Calculated properties

crystal	symmetry	system	theory	remark	result
trigonal SnSi$_2$Ge$_3$	P3m1	+1% [0001] uniaxial strain	LDA	-	ΔE vs. the undeformed cell 1.025 meV per atom; σ (uniaxial, tension positive) 1.430 GPa
tetragonal LiNaO	P4/nmm	-1.6% isotropic strain within the (001) plane	WC	-	ΔE vs. the undeformed cell 2.041 meV per atom; average in-plane stress (tensile positive) -1.974 GPa
orthorhombic lanthanum lutetium oxide	-	-3% [010] uniaxial strain	PBE	-	ΔE vs. the undeformed cell 7.241 meV per atom; σ (uniaxial, tension positive) -5.250 GPa
trigonal Mg$_4$SnSiO$_8$	P3m1	+1.5% [0001] uniaxial strain	MACE-MPA-0 (machine-learned potential)	-	ΔE vs. the undeformed cell 2.002 meV per atom; σ (uniaxial, tension positive) 3.664 GPa
cubic CsPbF3	Pm-3m	-0.75% uniaxial strain along [001]	PET-MAD-S 1.6 (machine-learned potential)	-	ΔE vs. the undeformed cell 0.363 meV per atom; σ (uniaxial, tension positive) -0.698 GPa
molybdenum ditelluride (MoTe$_2$)	-	2D form, in-plane uniaxial ε = +4.5%, ⊥ shortest lattice translation, other dimensions kept constant	r2SCAN	-	ΔE vs. the undeformed cell 18.44 meV per atom; σ$_{2D}$ (uniaxial, tensile positive) 3.421 N/m
monoclinic Ti$_4$NbN$_5$	C2/m	+2.25% isotropic strain within the (100) plane	PET-OMAD-S (machine-learned potential)	-	ΔE vs. the undeformed cell 13.18 meV per atom; average in-plane stress (tensile positive) 9.515 GPa
orthorhombic silicon carbide (SiC)	Imm2	-3% isotropic strain within the (001) plane	Tersoff (force field)	doubtful: it relaxed to a cell whose proportions differ from the given one's by over 8%	ΔE vs. the undeformed cell 105.5 meV per atom; average in-plane stress (tensile positive) -46.41 GPa
stannite CuZn$_2$GaS$_4$	-	-0.75% [001] uniaxial strain	LDA	-	ΔE vs. the undeformed cell 0.212 meV per atom; σ (uniaxial, tension positive) -0.493 GPa
tetragonal KMgSb	P4/nmm	-1.5% isotropic strain within the (110) plane	PBE	-	ΔE vs. the undeformed cell 2.138 meV per atom; average in-plane stress (tensile positive) -0.763 GPa
orthorhombic TiF$_2$Br$_2$	Cmmm	+1% isotropic strain within the (010) plane	PET-OMAD-S+D3(BJ) (machine-learned potential)	-	ΔE vs. the undeformed cell 2.271 meV per atom; average in-plane stress (tensile positive) 1.509 GPa
monoclinic Na$_6$BiSbO$_8$	P2	-1.5% isotropic strain within the (100) plane	PBEsol	-	ΔE vs. the undeformed cell 2.800 meV per atom; average in-plane stress (tensile positive) -2.164 GPa
VNbS$_4$	-	2D form, uniaxial strain ε$_{xx}$ = -1%, x ∥ shortest lattice vector	LDA	doubtful	ΔE vs. the undeformed cell 0.840 meV per atom; σ$_{2D}$ (uniaxial, tensile positive) -1.024 N/m
calcite lutetium borate	R$\bar{3}$c	(0001) in-plane biaxial strain of +2%, no out-of-plane cell relaxation	r2SCAN	doubtful	ΔE vs. the undeformed cell 10.13 meV per atom
gamma-cuprous bromide	-	+1% isotropic strain within the (001) plane	PET-OMAD-S (machine-learned potential)	-	ΔE vs. the undeformed cell 0.371 meV per atom; average in-plane stress (tensile positive) 0.267 GPa
wurtzite indium(III) nitride	-	+1% isotropic strain within the (0001) plane	PBE+D3	-	ΔE vs. the undeformed cell 2.329 meV per atom; average in-plane stress (tensile positive) 2.301 GPa
rhombohedral BST50 (BaSrTi$_2$O$_6$)	R3m	-2% isotropic strain within the (0001) plane	rigid-ion Morse (force field)	doubtful	ΔE vs. the undeformed cell 12.35 meV per atom; average in-plane stress (tensile positive) -8.251 GPa
In4PAs2Sb	Amm2	+1.6% uniaxial strain along [010], other dimensions held	PBE	-	ΔE vs. the undeformed cell 2.021 meV per atom; σ (uniaxial, tension positive) 1.311 GPa
trigonal InGaN$_2$	P3m1	+0.75% isotropic strain within the (0001) plane	LDA	-	ΔE vs. the undeformed cell 1.321 meV per atom; average in-plane stress (tensile positive) 2.327 GPa
hexagonal ZrCo$_6$Ge$_3$Si$_3$	P$\bar{6}$m2	+1.6% [1$\bar{1}$00] uniaxial strain	MACE-MPA-0 (machine-learned potential)	-	ΔE vs. the undeformed cell 2.427 meV per atom; σ (uniaxial, tension positive) 3.791 GPa
orthorhombic HfZrTiN$_3$	Imm2	-1% isotropic strain within the (001) plane	PET-OMAD-S (machine-learned potential)	-	ΔE vs. the undeformed cell 3.286 meV per atom; average in-plane stress (tensile positive) -4.987 GPa
PbSn	R-3m	+1.5% biaxial strain in the (10-10) plane	PBE	doubtful	ΔE vs. the undeformed cell -0.876 meV per atom
rhombohedral SiGe	R3m	-3% isotropic strain within the (11$\bar{2}$0) plane	PBEsol	-	ΔE vs. the undeformed cell 22.73 meV per atom; average in-plane stress (tensile positive) -5.582 GPa
ZrPtS$_2$Se$_2$	-	2D form, isotropic in-plane strain of +3.2%	SevenNet-0 (machine-learned potential)	-	ΔE vs. the undeformed cell 11.22 meV per atom; mean in-plane stress (σ$_{xx}$ + σ$_{yy}$)/2 (negative in compression) 1.439 N/m
hexagonal ZrMoN$_2$	P$\bar{6}$m2	+0.5% isotropic strain within the (0001) plane	PET-OMAD-S (machine-learned potential)	-	ΔE vs. the undeformed cell 0.673 meV per atom; average in-plane stress (tensile positive) 2.002 GPa
MgNb2O6	Pbcn	+0.75% shear strain between [100] and [010]	SevenNet-0 (machine-learned potential)	-	ΔE vs. the undeformed cell 0.104 meV per atom; shear stress 0.373 GPa
orthorhombic Ag$_3$Cu$_3$Sn$_2$	Pmm2	+0.75% [010]/[100] shear strain	PET-OMAD-S (machine-learned potential)	-	ΔE vs. the undeformed cell 0.062 meV per atom; shear stress 0.180 GPa
orthorhombic boron nitride (BN)	Fmm2	+2.4% isotropic strain within the (010) plane	r²SCAN+rVV10	-	ΔE vs. the undeformed cell 33.46 meV per atom; average in-plane stress (tensile positive) 24.07 GPa
rhombohedral Cd$_2$Zn$_3$S$_3$Se$_2$	R3m	-1.5% [0001] uniaxial strain	PBEsol	-	ΔE vs. the undeformed cell 1.534 meV per atom; σ (uniaxial, tension positive) -1.346 GPa
orthorhombic Ti$_3$MoAl$_8$	Imm2	-1.5% isotropic strain within the (001) plane	MACE-MPA-0 (machine-learned potential)	-	ΔE vs. the undeformed cell 4.772 meV per atom; average in-plane stress (tensile positive) -3.387 GPa
cubic Y$_4$Bi$_3$Sb	Pm$\bar{3}$m	+1.5% [110]/[001] shear strain	MACE-MPA-0 (machine-learned potential)	-	ΔE vs. the undeformed cell 0.483 meV per atom; shear stress 0.328 GPa
trigonal selenium	P3$_2$21	-2.4% isotropic strain within the (10$\bar{1}$0) plane	PET-OMat-S+D3(BJ) (machine-learned potential)	-	ΔE vs. the undeformed cell 4.173 meV per atom; average in-plane stress (tensile positive) -1.079 GPa